[r²SCAN] Nb6Mn6BeSi3As2 (P321): mean atomic volume = 14.5 A^3/atom
[DD-r2SCANH with spin-orbit coupling] Sr(CF4)6(PF6)2 (R-3): DD-r²SCANH direct–fundamental gap difference E_g,dir − E_g = 0.00 eV